Calculated properties

ZnPt6Mn2 (P42/mnm) was studied in r2SCAN, where its nearest neighbours (Pt–Zn) equals 2.65 Å and its nearest neighbours (Mn–Pt) equals 2.67 Å. Pb(NH3)2Br2 (C2/m) was studied in r2SCAN+rVV10, where its nearest neighbours (N–H) equals 1.02 Å, its nearest neighbours (H–Br) equals 2.60 Å and its nearest neighbours (Pb–N) equals 2.65 Å. Co4TaTi5 (P4/mmm) was studied in r2SCAN, where its nearest neighbours (Ti–Co) equals 2.58 Å and its nearest neighbours (Ti–Ta) equals 2.88 Å. Within r2SCAN, Al2Zn9Ca3 (Immm) is found to have a nearest neighbours (Zn–Zn) of 2.55 Å, a nearest neighbours (Zn–Al) of 2.61 Å and a nearest neighbours (Ca–Zn) of 3.03 Å. Within r2SCAN+rVV10, PuSrRb2Br8 (P2/m) is found to have a nearest neighbours (Pu–Br) of 2.74 Å, a nearest neighbours (Sr–Br) of 2.93 Å and a nearest neighbours (Rb–Br) of 3.28 Å. Within r2SCAN, Ga2Mg2CaBa (P-3m1) is found to have a nearest neighbours (Mg–Ga) of 2.82 Å, a nearest neighbours (Ca–Mg) of 3.19 Å and a nearest neighbours (Ba–Ga) of 3.74 Å. Within r2SCAN, CaSc2MgAu4 (R-3m) is found to have a nearest neighbours (Mg–Au) of 2.75 Å, a nearest neighbours (Sc–Au) of 2.87 Å and a nearest neighbours (Ca–Au) of 3.04 Å. Within r2SCAN, Ba2DyOsO6 (Fm-3m) is found to have a nearest neighbours (Os–O) of 1.96 Å, a nearest neighbours (Dy–O) of 2.22 Å and a nearest neighbours (Ba–O) of 2.96 Å. Ni5MgP2 (Immm) was studied in r2SCAN, where its nearest neighbours (Ni–P) equals 2.14 Å and its nearest neighbours (Mg–P) equals 2.81 Å. Sn2NiY8 (C2/m) was studied in r2SCAN, where its nearest neighbours (Y–Ni) equals 2.69 Å and its nearest neighbours (Y–Sn) equals 3.14 Å. C10H22O2 (P21/c) was studied in r2SCAN+rVV10, where its nearest neighbours (H–O) equals 0.98 Å and its nearest neighbours (C–H) equals 1.09 Å. Zr3Nd4O12 (P-1) was studied in r2SCAN, where its nearest neighbours (Zr–O) equals 2.07 Å and its nearest neighbours (Nd–O) equals 2.31 Å. C12H23N2P (Cmc21) was studied in r2SCAN+rVV10, where its nearest neighbours (H–N) equals 1.02 Å, its nearest neighbours (C–H) equals 1.08 Å, its nearest neighbours (C–N) equals 1.17 Å, its nearest neighbours (C–C) equals 1.37 Å and its nearest neighbours (P–N) equals 1.73 Å. CoCu7SrBa7O24 (R3m) was studied in r2SCAN, where its nearest neighbours (Co–O) equals 1.88 Å, its nearest neighbours (Cu–O) equals 1.95 Å, its nearest neighbours (Sr–O) equals 2.69 Å and its nearest neighbours (Ba–O) equals 2.76 Å. Within r2SCAN, ordered TiIn0.5Ga0.5 (P4/mmm) is found to have a nearest neighbours (In–Ga) of 2.88 Å and a nearest neighbours (Ti–Ti) of 2.88 Å. Within r2SCAN, AgLaSi2 (Cmcm) is found to have a nearest neighbours (Si–Si) of 2.34 Å, a nearest neighbours (Ag–Si) of 2.61 Å and a nearest neighbours (La–Si) of 3.17 Å.